DFT results

At the HSE level, a Ti interstitial in 4H-silicon carbide [P63mc, #186] (4H polytype, charge +3, spin 1/2, about Cs symmetry, nucleus: Si with 4 C at 1.77 to 2.13 Å and 1 Ti at 2.23 Å, 2.23 Å from the atom with the most spin) shows an atomic spin population (Voronoi partitioning) of 0.037 electrons, a l = 1 component of the spin population in the atom's PAW sphere of 0.005 electrons and a d-orbital spin population in the atom's PAW sphere of 0.015 electrons. At the HSE level, an As dopant on a Si site neighboring an Al dopant on a Si site in alpha-quartz silicon dioxide (charge -1, spin 1/2, about C1 symmetry, nucleus: Si with 4 O at 1.61 to 1.62 Å, 3.12 Å from the atom with the most spin) (remark: this charge is never the stable one) shows an atomic spin population (Voronoi partitioning) of 0.004 electrons, a l = 1 component of the spin population in the atom's PAW sphere of 0.001 electrons and a d-orbital spin population in the atom's PAW sphere of 0.003 electrons.